La₃NTeSe in P2₁/m, (110) face, 7.6-Å-thick slab by r2SCAN => density of states within about 0.2 eV of the Fermi level 0.467 states/eV per atom
SrCuInSe₃ in P2₁/m, (010) face, 6.1-Å-thick slab by r2SCAN+D3(BJ)-ATM => electron affinity 3.34 eV